{"compound": "Cs4RbKSb2", "space_group": "P-6m2", "system": "neutral Sb vacancy (next to 8 Cs and 3 K), 32-atom cell, from the pure elements", "method": "MACE-MPA-0 (machine-learned potential)", "defect formation enthalpy ΔHf [eV]": 2.1}
{"compound": "Ir3Rh", "system": "slab cut parallel to the (111) plane, about 9 Å thick, with Fe for the outermost Rh", "method": "HSE06 hybrid DFT", "remark": "doubtful", "D(E) averaged from about 0.2 eV below to about 0.2 eV above EF [states/eV per atom]": 0.754}
{"compound": "monoclinic Hg2Te7Zn5", "space_group": "Cm", "system": "Al_{Zn} (site 3 of 5), 20% Al", "method": "HSE06 hybrid DFT", "theoretical largest energy gap near the Fermi level [eV]": 1.072, "theoretical energy gap between occupied and unoccupied states [eV]": 0.000}
{"compound": "tetragonal FeSc5Zn4", "space_group": "P4/mmm", "method": "SevenNet-l3i5 (machine-learned potential)", "elastic stiffness coefficient c11 [GPa]": 112.0, "elastic stiffness coefficient c12 [GPa]": 54.63, "elastic stiffness coefficient c13 [GPa]": 69.42, "elastic stiffness coefficient c33 [GPa]": 88.26, "elastic stiffness coefficient c44 [GPa]": -74.29}
{"compound": "trigonal Ge2LaNi2Zr", "space_group": "P-3m1", "system": "(11-20) facet, 4.2 Å film", "method": "r²SCAN+rVV10", "surface energy σ [J m⁻²]": 1.8}
{"compound": "Pb2Cd2Sn4TeS7", "space_group": "Cm", "method": "DFT-LDA", "remark": "doubtful: it includes the strain energy of another functional's geometry", "ΔEf [eV per atom]": -0.6}
{"compound": "NaAu3ZrTe4", "space_group": "P-43m", "system": "neutral Au-on-Na antisite, 36-atom cell, from the pure elements", "method": "HSE06 hybrid DFT", "remark": "doubtful: it includes the strain energy of another functional's geometry", "defect formation enthalpy ΔHf [eV]": 2.0}
{"compound": "tetragonal N3Sc2Y", "space_group": "P4/nmm", "method": "HSE06 hybrid DFT", "theoretical direct gap Eg,dir [eV]": 0.987}
{"compound": "monoclinic Ca2FeN2", "space_group": "C2/m", "method": "SevenNet-0 (machine-learned potential)", "remark": "not the ground state", "volume [Å3/atom]": 15}
{"compound": "trigonal MoS8V2W", "space_group": "P3m1", "system": "neutral interstitial vanadium, 36-atom cell", "method": "BEEF-vdW", "D(E) averaged from about 0.4 eV below to about 0.4 eV above EF [states/eV per atom]": 0.420, "spin polarization around the Fermi energy [%]": -7.06, "net spin magnetic moment per cell [Bohr magnetons]": 4.559, "largest local spin magnetic moment μ_spin [Bohr magnetons]": 1.850}
{"compound": "VTi3C3N", "space_group": "R3m", "system": "(11-20) surface, 4.5 Å film", "method": "MS-B86bl", "D(E) averaged from about 0.2 eV below to about 0.2 eV above EF [states/eV per atom]": 0.405}
{"compound": "FrLuSe2", "system": "slab cut parallel to the (11-20) plane, about 8 Å thick (on the ordered crystal's own axes), with Tl for the outermost Fr", "method": "HSE06 hybrid DFT", "theoretical direct gap Eg,dir [eV]": 2.255}
{"compound": "cubic Ba2CrMoO6", "space_group": "Fm-3m", "system": "Sc_{Mo}, 1 in 4", "method": "GAM", "D(E) averaged from about 0.4 eV below to about 0.4 eV above EF [states/eV per atom]": 0.207, "spin polarization around the Fermi energy [%]": 11.94, "net spin magnetic moment per cell [Bohr magnetons]": 11.38, "largest local spin magnetic moment μ_spin [Bohr magnetons]": 2.858}
{"compound": "cubic Co2MnTa", "space_group": "Fm-3m", "method": "MACE-MPA-0 (machine-learned potential)", "bulk modulus B [GPa]": 202}
{"compound": "tetragonal HfMoN", "space_group": "P4/nmm", "method": "DFT (PBEsol)", "elastic stiffness coefficient c33 [GPa]": 492.7, "elastic stiffness coefficient c44 [GPa]": 122.8, "Poisson's ratio (Hill)": 0.264, "polycrystalline longitudinal sound velocity [km s⁻¹]": 6.210, "isotropic aggregate VS [km s⁻¹]": 3.518, "θD from the mean sound velocity [K]": 496.5}
{"compound": "CaMg2Cu2", "space_group": "I4/mmm", "method": "DFT (PBEsol)", "elastic stiffness coefficient c33 [GPa]": 85.33, "elastic stiffness coefficient c44 [GPa]": 23.50, "Poisson's ratio (Hill)": 0.316, "polycrystalline longitudinal sound velocity [km s⁻¹]": 4.748, "isotropic aggregate VS [km s⁻¹]": 2.463, "θD from the mean sound velocity [K]": 302.1}